Simulation summary

When Mg2Zn2Se3S (C2, no. 5) is calculated with r²SCAN+D3(BJ)-ATM (remark: doubtful: it includes the strain energy of another functional's geometry), the energy of mixing from MgZnSe2 and MgZnS2 in the I-42d structure is 3.927 meV/atom.